Simulation summary

Crystal & Space group & Case & Theory & Remark & Result \\
\hline
single interstitial Ti atom in a-Al$_{3}$O$_{3}$N & - & mean of per-cell minimum-energy sites & r²SCAN & not checked against measurements; a learned potential made the glass; charge or spin leaves the guest in some cells & charge-state transition level (2+/+) referenced to the VBM 2.62 eV; charge-state transition level (+/0) referenced to the VBM 3.06 eV \\
a-Na$_{2}$Si$_{2}$O$_{5}$ & - & reaction Na-O + H2 → Na-H + H-O of one molecule with one Na-O bond, for cleavage of one typical Na–O bond of length 2.23 Å, Na center bound to 5 O, departing O bound to 1 Si and 3 Na, angles at O of 97°, 97° and 134° to the bond & PBE0-D3(BJ) on r²SCAN+rVV10 geometries & a learned potential made the glass & calculated Γ-point band gap of the cell before the molecule is introduced 6.20 eV; calculated Γ-point band gap of the supercell in the pre-reaction complex 6.29 eV \\
O vacancy near the interface of monoclinic HfO$_{2}$(001) on amorphous SiO$_{2}$ & - & 0.6 Å into the amorphous SiO2 from interface 2, total charge +1, reaction: H in the O vacancy → the vacancy + H on a nearby anion & HISS + transition-state theory with a kT/h prefactor & one path at one site in one model; not checked against measurements & log10(k$_{f}$/s⁻¹) with zero-point energy correction at 125 °C -23.1; log10(k$_{f}$/s⁻¹) with zero-point energy correction at 400 °C -8.2 \\
Re_2 cluster adsorbed on the α-cristobalite SiO$_{2}$(101) surface at a coverage of 4.9 single silanols/nm² & - & most stable configuration found, no reaction with the surface & r²SCAN+rVV10 & this method missed its lab check; rests on an intact structure that is metastable against reacting with the surface & energy per atom to break the cluster up completely into isolated adatoms on the surface 1.80 eV; adatom detachment energy (one atom, final state an isolated adatom) 3.60 eV; formation energy per metal atom (reference: bulk metal) 5.73 eV; E$_{bind}$ per atom, free-atom reference (positive = stable) 2.23 eV \\
Al,Gd-codoped polar orthorhombic (Pca2_1) HfO$_{2}$ with Al on 6.25% and Gd on 6.25% of the cation sites and compensating vacancies on 3.12% of the O sites & - & fully relaxed, single Hf$_{28}$Al$_{2}$Gd$_{2}$O$_{62}$ SQS & HSE & not checked against measurements; the polar phase is strongly distorted; the cell is held, and may deform if free & mean high-frequency relative permittivity 4.28 \\
clean Si(001)-2×1, strained by −3.0% in its plane & - & neutral Al atom on Si's site, 2.22 nm² cell & RPBE//r²SCAN+rVV10 & r2SCAN+rVV10 missed its lab check; includes a rearrangement of the surface; may include the trapping of the dopant's carrier & segregation energy from the ninth to the second atomic layer, negative if favourable -0.41 eV; third-layer segregation energy under a dimer row, referenced to the ninth layer, negative if favourable -0.52 eV; E$_{seg}$(9→4), site below a dimer row, negative = favourable -0.05 eV \\
zinc-blende GaAs & F$\bar{4}$3m, No. 216 & zinc–vacancy defect pair (ZnGa–VAs), total magnetic moment 0 μB for q = 0 and 1 μB for q = -1, metastable configuration at q = 0 & HSE & one charge is never the lowest (negative U); such energies were too low in their lab check & vertical optical ionization energy, electron to the conduction band, initial charge state -1 0.64 eV; vertical optical emission energy, defect to valence band, charge -1 before capture 0.71 eV \\
cubic BN & - & magnesium–vacancy defect pair (MgB–VN), charge 0, atom: N with 3 B at 1.50 Å and 1 Mg at 1.91 Å, 1.9 Å from the defect & r²SCAN & the vacancy's electrons may be shared out unevenly & N Bader charge q (ground state) -2.23 e; shift in the QTAIM atomic charge of N from its value in the defect-free crystal -0.04 e \\
amorphous 1:4:1 indium-gallium-zinc oxide & - & Ga atom (bonded to 4 O at 1.82 to 1.85 Å), melt-quench model no. 6, without defects & r²SCAN & such values missed their lab check; a learned potential made the glass; the sign means little, as η is near 1 & ⁷¹Ga quadrupole coupling constant (C_Q) -9.0 MHz; quadrupolar asymmetry 0.98 \\
diffusion of the Si vacancy along the Σ9 (221)[1-10] symmetric tilt grain boundary in fluorite CoSi2 & - & - & r²SCAN & not checked against measurements & E$_{segr}$ vs the same defect in bulk CoSi$_{2}$ (<0 = bound) -1.37 eV \\
B impurity at the Σ17 (410)/[001] symmetric tilt boundary of fcc Cu & - & interstitial occupancy, solute areal density of 3.79×10¹⁴ cm⁻² & LAK + Landauer transport & the same calculation in r2SCAN missed its lab check on pure metals' clean boundaries; may not be converged & ΔRA relative to the clean boundary 0.186 fΩ m²; area-specific resistance 0.319 fΩ m²; mean electron reflectance 26.5 %; ballistic Landauer conductance per unit area 0.8317 ×10¹⁵ S/m² \\
amorphous 4:1:1 indium-gallium-zinc oxide & - & O atom (bonded to 4 In; 2.66 Å from the defect) at an O vacancy holding two H (charge 0; as two H on metals; the missing O was bonded to 3 In; nearest metals In at 2.1 Å, In at 2.2 Å, In at 2.2 Å, In at 3.0 Å and In at 3.4 Å) & LAK on r²SCAN geometries & such values missed their lab check; a learned potential made the glass & ¹⁷O QCC (C_Q) -1.68 MHz \\
a bilayer of α-In2Se3-type In2S3 (fourfold side up) on α-In2Se3-type In2S3 (fourfold side down) in AbBcA BaCcB stacking & - & under a vertical pressure of 2 GPa, sites lettered from the bottom, anions in capitals & rev-vdW-DF2 with spin-orbit coupling & not checked against measurements; a layer's own planes slip at some shifts, so it may keep its form only by symmetry & change in average atomic-site electrostatic potential from the bottom layer to the top layer 20.0 mV \\
bare NiSi(010), in the setting Pnma, whose b is the shortest axis & - & intact adsorbed Ni(CO)4, coverage 0.89 per nm² & r²SCAN on r²SCAN+rVV10 geometries & the thin slab distorts; the surface is metastable, as it has a lower form; partly dissociated, with a bond stretched by over 18%; at best metastable, as a reacted form is lower & work function Φ of the adsorbate/substrate system 4.98 eV \\
3C-SiC & - & silicon-site tungsten (WSi), 3C polytype, charge +1, spin 1/2, about D2d symmetry, nucleus: Si with 4 C at 1.88 to 1.89 Å, 6.18 Å from the atom with the most spin, mean of 8 alike & PBEsol on HSE06 geometries & not a gapped ground state in this method & integrated spin magnetization in the atom's Voronoi volume 0.003 electrons \\
CH2OH adsorbed on Mo(321) precovered with 10.8 F per nm² & - & 1.11 nm² cell & RPBE//rev-vdW-DF2 & the same calculation in rev-vdW-DF2 missed its lab check on clean surfaces & formation energy w.r.t. CH$_{4}$(g) + H$_{2}$O(g) + H$_{2}$(g) 2.33 eV; change in adsorption energy relative to the clean surface (positive = weaker binding) 1.35 eV \\